First-principles data

crystal & case & functional & remark & result \\
\hline
a-InGaZnO4 at a low density of 5.24 g/cm³ & In atom (bonded to 5 O; to 6 O without the defect; 3.57 Å from the defect) at interstitial H (charge -1; as a hydroxyl; nearest metals Ga at 2.4 Å, Zn at 2.5 Å, Ga at 2.6 Å, Zn at 2.6 Å and Zn at 3.0 Å) & HSE06 on r²SCAN geometries & such values missed their lab check, which had only other elements; a learned potential made the glass; metals trap two of the electrons, and in HSE06 such forms are almost never as stable as charge +1; includes a lasting rearrangement of the glass & quadrupole coupling C_Q of ¹¹⁵In -258 MHz \\
an extra Mo atom in amorphous HfSiO4 & charge +2, mean over cells' lowest sites & DFT (r2SCAN) & a learned potential made the glass & Bader charge of Mo 1.47 e; net spin moment 4 μB \\